DFT results

r²SCAN+rVV10 predicts that the band of the bend of OH bonded to Si (mixed with the motion of the slab's own bonds; the 3rd highest in wavenumber of 3 such; one mode per cell) at the reacting site before the step O-H* + Hf(NEtMe)4 → O-Hf(NEtMe)3* + HNEtMe on a-SiO2 with 4.1 surface OH sites per nm² (1.5 nm² supercell) (remark: such values missed their lab check in r2SCAN+rVV10; one small patch, and a learned potential made the glass; less sure, as it couples to atoms that were held) has a harmonic wavenumber of 832 cm-1.